Calculations on heavily Zn-doped γ-InSe (R3m), [Zn] = 3.4×10²⁰ cm⁻³ (2% of In sites) (bulk layered crystal, periodic array of neutral dopants, site beside 3 Se and 1 In (in its layer's lower half, along z), at the undoped r2SCAN+rVV10 lattice, site symmetry 3m, no spin-orbit coupling) with LAK on r²SCAN+rVV10 geometries (remark: not checked against measurements; another form is close in energy, and other methods may prefer it) yield a dopant scattering potential for holes (rms matrix element times cell volume, between states 0.62 Å⁻¹ apart and 0.27 eV from the band edge) of 160 eV Å³.

With DFT-r2SCAN, we obtain for bulk ZnTe (F-43m) in which 3.12% of the zinc sites are occupied by sodium (impurity density 5.6×10²⁰ cm⁻³) (periodic array of neutral dopants, at the undoped r2SCAN+rVV10 lattice, no spin-orbit coupling) (remark: not checked against measurements) a dopant scattering potential for holes (rms matrix element times cell volume, between states 0.52 Å⁻¹ apart and 0.21 eV from the band edge) of 63 eV Å³.

With TASK on r²SCAN geometries, we obtain for zinc-doped GaAlAs2 (P-4m2) containing 3.4×10²⁰ cm⁻³ of substitutional Zn_Ga (3.12% of that sublattice) (ordered alloy, periodic array of neutral dopants, at the undoped r2SCAN lattice, no spin-orbit coupling) (remark: not checked against measurements) a dopant scattering potential for holes (rms matrix element times cell volume, between states 0.48 Å⁻¹ apart and 0.17 eV from the band edge) of 49 eV Å³.

With HSE06 on r²SCAN geometries, we obtain for crystalline GaSb (F-43m) containing 6.25 Ge_Sb impurities per hundred Sb sites (1.1×10²¹ cm⁻³) (periodic array of neutral dopants, at the undoped r2SCAN+rVV10 lattice, no spin-orbit coupling) (remark: not checked against measurements) a dopant scattering potential for holes (rms matrix element times cell volume, between states 0.73 Å⁻¹ apart and 0.32 eV from the band edge) of 39 eV Å³.

Calculations on bulk GaSb (F-43m) in which 1.56% of the antimony sites are occupied by carbon (impurity density 2.7×10²⁰ cm⁻³) (periodic array of neutral dopants, at the undoped r2SCAN+rVV10 lattice, no spin-orbit coupling) with LAK on r²SCAN geometries (remark: not checked against measurements) yield a dopant scattering potential for holes (rms matrix element times cell volume, between states 0.45 Å⁻¹ apart and 0.22 eV from the band edge) of 18 eV Å³.

With LAK on r²SCAN geometries, we obtain for bulk GaP (F-43m) in which 3.12% of the gallium sites are occupied by zinc (impurity density 7.7×10²⁰ cm⁻³) (periodic array of neutral dopants, at the undoped r2SCAN lattice, no spin-orbit coupling) (remark: not checked against measurements) a dopant scattering potential for holes (rms matrix element times cell volume, between states 0.58 Å⁻¹ apart and 0.27 eV from the band edge) of 51 eV Å³.

With LAK on r²SCAN geometries, we obtain for Ge (Fd-3m) with Zn on 1.56% of the Ge sites (6.8×10²⁰ cm⁻³) (periodic array of neutral dopants, at the undoped r2SCAN lattice, no spin-orbit coupling, conduction band edge taken at L) (remark: not checked against measurements) a dopant scattering potential for holes (rms matrix element times cell volume, between states 0.55 Å⁻¹ apart and 0.38 eV from the band edge) of 130 eV Å³.

Calculations on GaAlAs2 (P-4m2) containing 1.4×10²¹ Be atoms/cm³ in place of 12.5% of the Ga atoms (ordered alloy, periodic array of neutral dopants, at the undoped r2SCAN lattice, no spin-orbit coupling) with LAK on r²SCAN geometries (remark: not checked against measurements) yield a dopant scattering potential for holes (rms matrix element times cell volume, between states 0.78 Å⁻¹ apart and 0.23 eV from the band edge) of 19 eV Å³.

With DFT-r2SCAN, we obtain for 1.3×10²¹ cm⁻³ Cd-doped SiC (polytype 4H, P63mc, C-site dopant fraction 2.78%) (periodic array of neutral dopants, site beside 4 Si (hexagonal), at the undoped r2SCAN lattice, site symmetry 3m, no spin-orbit coupling) (remark: not checked against measurements; another form is close in energy, and other methods may prefer it) a dopant scattering potential for holes (rms matrix element times cell volume, between states 0.79 Å⁻¹ apart and 0.27 eV from the band edge) of 68 eV Å³.